Sc2CS (P63/mmc) was studied in DFT (LDA), where its volume equals 14.5 Å³ per atom.
LuAuO₂ (P6₃/mmc) was studied in DFT-r2SCAN, where its volume equals 15.6 Å³ per atom.
SrAg2Se2 (P-3m1) was studied in PET-OMAD-S (machine-learned potential), where its volume equals 23.7 Å³ per atom.
TiVC₂ (R3̄m) was studied in DFT-PBEsol, where its volume equals 9.3 Å³ per atom.
B33 ZrPd was studied in vdW-DF2, where its volume equals 20.6 Å³ per atom.
Within PET-OMat-S (machine-learned potential), Ti₄MoWAl₆ (C2/m) is found to have a volume of 15.8 Å³ per atom.
Within SCAN+rVV10, half-Heusler TiPtGe (F4̄3m) (+3% biaxial strain in the (110) plane) is found to have a volume of 17.6 Å³ per atom.
LaAg₄Ga₂ (I4/mmm) was studied in rMS-RPBEl, where its volume equals 19.4 Å³ per atom.
luzonite-type In₀.₂₅Ga₀.₇₅N (-1% uniaxial strain along [110]) was studied in DFT-r2SCAN, where its volume equals 12.4 Å³ per atom.
Zr₂AlSiGe (Imm2) was studied in DFT-PBEsol, where its volume equals 17.3 Å³ per atom.
Within r2SCAN+rVV10+SOC, Ba₃Ca₂SnS₆ (C2) is found to have a volume of 28.2 Å³ per atom.
Within WC, Li2HfO3 (Cmmm) is found to have a volume of 10.6 Å³ per atom.
Within optB88-vdW, Ca₂Cd₃Se₄Te (Cm) is found to have a volume of 26.1 Å³ per atom.
Within DFT-PBEsol, KBa₂BiO (P4/mmm) is found to have a volume of 30.4 Å³ per atom.
Within PET-OMAD-S (machine-learned potential), MoAgCu2 (Pmm2) is found to have a volume of 13.8 Å³ per atom.
Within HISS, ordered Sn₀.₄Si₀.₆ (Imm2) (at 3 GPa) is found to have a volume of 24.2 Å³ per atom.
Within rev-vdW-DF2, O1-NiO₂ (-0.75% uniaxial strain along [1-100]) is found to have a volume of 9.8 Å³ per atom.
Zr₄CN₃ (Pm3̄m) was studied in DFT (LDA), where its volume equals 11.7 Å³ per atom.
V₃Mn (Cmmm) was studied in DFT-HSE06, where its volume equals 12.2 Å³ per atom.
Within r2SCAN+SOC, Y₃GeSe₂ (C2/m) is found to have a volume of 24.6 Å³ per atom.
Cd₃Hg₂S₂Te₃ (Imm2) was studied in DFT-PBEsol, where its volume equals 30.2 Å³ per atom.
LaPt3Ga4 (P4/mmm) was studied in DFT-HSE06, where its volume equals 19.0 Å³ per atom.
Y₂ZrP₃ (I4/mmm) was studied in DFT-HSE06, where its volume equals 20.9 Å³ per atom.
Cu2In2SnSb (P-4m2) was studied in DFT-PBEsol, where its volume equals 21.4 Å³ per atom.